Crystal, Symmetry, Case, Functional, Result
TaYO₄, Pmn2₁, "neutral V_Y center, 24-atom cell, from the pure elements", PBEsol, formation energy 13.57 eV
BiRuSc₂, P4/mmm, "(110) facet, 4.6 Å film", HSE06, calculated band gap 0.00 eV
ZnCd₅Se₆, P31m, "(101̄0) facet, 6.4 Å film", LDA, ionization energy 6.01 eV
RbO₂F₂, C2/m, "(010) facet, 6.6 Å film", v2-sregTM, calculated band gap 0.00 eV